{"formula": "MnCo2Pd", "sg": "P4mm", "xc": "PBEsol+SOC", "density of states within about 0.2 eV of the Fermi level [states/eV per atom]": 0.802, "largest spin moment on one atom [μB]": 3.513, "largest orbital moment on one atom, in size [μB]": 0.090}
{"formula": "Sr2BiH2", "sg": "I4/mmm", "case": "cell parameters taken from Sr2BiF2", "xc": "DFT-PBEsol", "density of states within about 0.2 eV of the Fermi level [states/eV per atom]": 0.156}
{"formula": "ScW5", "sg": "Cmmm", "xc": "DFT (LDA)", "density of states within about 0.2 eV of the Fermi level [states/eV per atom]": 0.624}
{"formula": "BaRu2P2", "sg": "I4/mmm", "xc": "DFT-r2SCAN", "density of states within about 0.2 eV of the Fermi level [states/eV per atom]": 0.321}
{"formula": "La4CuZn", "sg": "P4/mmm", "xc": "BEEF-vdW", "remark": "doubtful", "density of states within about 0.2 eV of the Fermi level [states/eV per atom]": 1.390}
{"formula": "Sc3CuAl3Ge2", "sg": "P-62m", "xc": "AM05", "remark": "doubtful", "density of states within about 0.2 eV of the Fermi level [states/eV per atom]": 0.533}
{"formula": "ditungsten boride", "sg": "I4/mcm", "case": "+1.5% biaxial strain parallel to (110)", "xc": "DFT-HSE06", "density of states within about 0.2 eV of the Fermi level [states/eV per atom]": 0.432}
{"formula": "AlRuGa", "sg": "Cmcm", "case": "on the lattice of MgRuGa", "xc": "DFT-r2SCAN", "remark": "doubtful: the average over energy may be far from the value at the Fermi level itself, and can even change the other way", "density of states within about 0.2 eV of the Fermi level [states/eV per atom]": 0.271}
{"formula": "LaCd2SnGe", "sg": "I4mm", "xc": "r2SCAN-L", "density of states within about 0.2 eV of the Fermi level [states/eV per atom]": 0.365}
{"formula": "Fe2AlSi", "sg": "P4/mmm", "case": "(100) plane strained biaxially by -3.6%, remaining dimensions unchanged", "xc": "SCAN", "density of states within about 0.2 eV of the Fermi level [states/eV per atom]": 0.680, "mean Fermi velocity [10⁵ m/s]": 3.253, "energy relative to the unstrained cell [meV/atom]": 60.10, "mean in-plane stress, positive in tension [GPa]": -26.61}
{"formula": "Nb2VMo", "sg": "Fm-3m", "xc": "DFT-HSE06", "density of states within about 0.2 eV of the Fermi level [states/eV per atom]": 1.049, "mean Fermi velocity [10⁵ m/s]": 5.935, "elastic constant C11 [GPa]": 279.5, "elastic constant C12 [GPa]": 173.3, "elastic constant C44 [GPa]": -40.90}
{"formula": "BaAg2ZnSn", "sg": "Imm2", "xc": "HSEsol", "density of states within about 0.2 eV of the Fermi level [states/eV per atom]": 0.295}
{"formula": "Co2PtNiAl2", "sg": "P4mm", "xc": "DFT-PBEsol", "density of states within about 0.2 eV of the Fermi level [states/eV per atom]": 0.816, "spin polarisation near the Fermi level [%]": -41.41, "shear modulus (Hill average) [GPa]": 94.17, "Young's modulus (Hill average) [GPa]": 244.9, "elastic constant C11 [GPa]": 295.7, "elastic constant C12 [GPa]": 140.0}
{"formula": "ErMnIr4", "sg": "F-43m", "case": "cell parameters taken from ErMnCo4", "xc": "DFT-r2SCAN", "density of states within about 0.2 eV of the Fermi level [states/eV per atom]": 0.794, "spin polarisation near the Fermi level [%]": -10.55, "largest spin moment on one atom [μB]": 4.045}
{"formula": "PbGe7", "sg": "I-42m", "xc": "DFT-r2SCAN", "density of states within about 0.2 eV of the Fermi level [states/eV per atom]": 0.019}
{"formula": "TaNi", "sg": "P4/nmm", "case": "+0.75% biaxial strain in the (001) plane", "xc": "DFT (LDA)", "density of states within about 0.2 eV of the Fermi level [states/eV per atom]": 0.572, "mean Fermi velocity [10⁵ m/s]": 4.329, "energy relative to the unstrained cell [meV/atom]": 1.578, "mean in-plane stress, positive in tension [GPa]": 2.450}
{"formula": "yttrium disilicide", "sg": "P6/mmm", "case": "shear strain of +2.4% between the [0001] and [1-100] directions", "xc": "DFT-HSE06", "density of states within about 0.2 eV of the Fermi level [states/eV per atom]": 0.576, "mean Fermi velocity [10⁵ m/s]": 6.781, "energy relative to the unstrained cell [meV/atom]": 1.347, "shear stress [GPa]": 1.044}
{"formula": "1T-germanium ditelluride", "sg": "P-3m1", "xc": "rVV10", "density of states within about 0.2 eV of the Fermi level [states/eV per atom]": 0.666, "mean Fermi velocity [10⁵ m/s]": 9.540}
{"formula": "Ca2Zn3", "sg": "P-3m1", "xc": "DFT-PBEsol", "density of states within about 0.2 eV of the Fermi level [states/eV per atom]": 0.659, "Drude plasma energy (mean over directions) [eV]": 5.008, "Drude plasma energy (in the basal plane) [eV]": 5.424, "resistivity times mean free path, ρλ (mean over directions) [10⁻¹⁶ Ω m²]": 13.73, "resistivity times mean free path, ρλ (in the basal plane) [10⁻¹⁶ Ω m²]": 12.65, "resistivity times mean free path, ρλ (along c) [10⁻¹⁶ Ω m²]": 16.58}
{"formula": "Ag2SnSTe2", "sg": "P3m1", "xc": "WC", "density of states within about 0.2 eV of the Fermi level [states/eV per atom]": 0.606}
{"formula": "Y2CuAgSn", "sg": "Amm2", "case": "at a pressure of 2 GPa", "xc": "r2SCAN+SOC", "density of states within about 0.2 eV of the Fermi level [states/eV per atom]": 0.671}
{"formula": "Ti3VC2As2", "sg": "P3m1", "xc": "DFT-r2SCAN", "density of states within about 0.2 eV of the Fermi level [states/eV per atom]": 0.525}
{"formula": "SrAu2Cd", "sg": "R-3m", "xc": "SCAN", "density of states within about 0.2 eV of the Fermi level [states/eV per atom]": 0.379, "mean Fermi velocity [10⁵ m/s]": 8.697}
{"formula": "HfCuIn", "sg": "Immm", "xc": "vdW-DF2", "density of states within about 0.2 eV of the Fermi level [states/eV per atom]": 0.749}
{"formula": "Ti4N2AsSb", "sg": "P-6m2", "xc": "LAK", "density of states within about 0.2 eV of the Fermi level [states/eV per atom]": 0.515}
{"formula": "Ti2Nb2VN5", "sg": "P3m1", "xc": "DFT-r2SCAN", "density of states within about 0.2 eV of the Fermi level [states/eV per atom]": 0.490}
{"formula": "SrSn2Sb2", "sg": "R-3m", "case": "cell parameters taken from SrAl2Sb2", "xc": "OFR2", "density of states within about 0.2 eV of the Fermi level [states/eV per atom]": 0.321}
{"formula": "ZrVAg", "sg": "P4/nmm", "case": "at 7.5 GPa", "xc": "AM05", "density of states within about 0.2 eV of the Fermi level [states/eV per atom]": 0.758}
{"formula": "Ta3W2Mo", "sg": "P4/mmm", "xc": "DFT-PBEsol", "density of states within about 0.2 eV of the Fermi level [states/eV per atom]": 0.699, "shear modulus (Hill average) [GPa]": 78.11, "Young's modulus (Hill average) [GPa]": 212.8, "elastic constant C11 [GPa]": 392.4, "elastic constant C12 [GPa]": 189.2, "elastic constant C13 [GPa]": 189.5}
{"formula": "CdLaZnIn2", "sg": "I4mm", "xc": "DFT-HSE06", "density of states within about 0.2 eV of the Fermi level [states/eV per atom]": 0.206}
{"formula": "Zr2CoRh", "sg": "P4/mmm", "xc": "DFT-PBEsol", "density of states within about 0.2 eV of the Fermi level [states/eV per atom]": 1.054, "mean Fermi velocity [10⁵ m/s]": 3.881, "spin polarisation near the Fermi level [%]": -2.77, "largest spin moment on one atom [μB]": 0.277}
{"formula": "Co2NiSn3", "sg": "C2/m", "case": "cell parameters taken from Co2NiAl3", "xc": "DFT-HSE06", "density of states within about 0.2 eV of the Fermi level [states/eV per atom]": 0.327}